First-principles data

compound	space group	system	method	remark	substitution energy E_sub [eV]
rock-salt TiN	Fm-3m	P substituting for N, 1 in 16	PET-OMat-S (machine-learned potential)	-	3.8
ordered Ga0.5Al0.5Sb0.25As0.75	C2	Cd on the Al site (Cd_Al) (next to 4 As), 1 in 12	GGA-PBEsol	-	0.9
3C-silicon carbide	-	In on the Si site (In_Si), 1 in 27	SevenNet-l3i5 (machine-learned potential)	-	3.5
zinc silicate-II	-	Ga on the Si site (Ga_Si), 1 in 4	GGA-PBEsol	-	5.3
SnSi7	P-4m2	Ga substituting for Si (site 3 of 4), 1 in 28	GGA-PBE	-	0.4
Li2AuP	P6_3/mmc	Zn on the Li site (Zn_Li), 1 in 16	WC	doubtful: it includes the strain energy of another functional's geometry	1.9
NbW2Mo2C5	P3m1	Fe on the W site (Fe_W) (site 2 of 2), 1 in 8	r2SCAN meta-GGA	-	2.1
ordered MoS0.5Se1.5	P3m1	I on the Se site (I_Se) (site 1 of 3), 1 in 12	r²SCAN+D3(BJ)	-	1.7
ordered Hf0.25Zr0.75O2	I-42m	Y on the Zr site (Y_Zr) (site 1 of 2), 1 in 12	r2SCAN meta-GGA	-	2.6
Ti3C2Si MAX phase	-	Al on the Si site (Al_Si), 1 in 8	PET-OMAD-S (machine-learned potential)	-	0.6
β-silicon nitride	-	Ga on the Si site (Ga_Si), 1 in 12	r2SCAN meta-GGA	-	3.8
H4FeMnO4	P2/m	Cu on the Mn site (Cu_Mn), 1 in 4	r²SCAN+rVV10	not the ground state; doubtful: it includes the strain energy of another functional's geometry	2.6
Sc2Ge2S5	-	As on the S site (As_S) (next to 3 Sc) in a sheet, 1 in 20	GGA-PBEsol	-	3.2
3R-copper indium oxide	-	Hg on the In site (Hg_In), 1 in 7	PBE+D3	doubtful: it includes the strain energy of another functional's geometry	3.1
PdSi (palladium monosilicide)	P2_13	Ge on the Si site (Ge_Si), 1 in 16	SevenNet-0 (machine-learned potential)	-	0.0
NbSnS2Se2	P2/m	N on the S site (N_S), 1 in 8	MACE-MPA-0 (machine-learned potential)	doubtful: it includes the strain energy of another functional's geometry	1.1
B1 indium nitride	-	Pb on the In site (Pb_In), 1 in 16	GGA-PBEsol	-	1.7
ordered BaTi0.5Zr0.5O3	Fm-3m	Sb on the Zr site (Sb_Zr), 1 in 4	PW91	doubtful: it includes the strain energy of another functional's geometry	8.1
skutterudite LaOs4P12	-	As on the P site (As_P), 1 in 24	GGA-PBE	doubtful: it includes the strain energy of another functional's geometry	0.6
AlB2-type magnesium diboride	P6/mmm	Al on the B site (Al_B), 1 in 16	SevenNet-l3i5 (machine-learned potential)	-	2.1
TiNb2MoSi8	C222	In on the Si site (In_Si) (next to 1 Mo, 3 Nb, 9 Si and 1 Ti), 1 in 16	GGA-PBEsol	-	1.7
Se (selenium)	P3_121	Si on a lattice site (Si_Se), 1 in 27	r²SCAN+rVV10	doubtful: it includes the strain energy of another functional's geometry	0.7
Y2Sc2InN5	R3m	Sn on the In site (Sn_In), 1 in 4	SevenNet-l3i5 (machine-learned potential)	-	0.1
CdSnSi2O7	C2	In on the Si site (In_Si), 1 in 6	DFT-LDA	doubtful: it includes the strain energy of another functional's geometry	7.0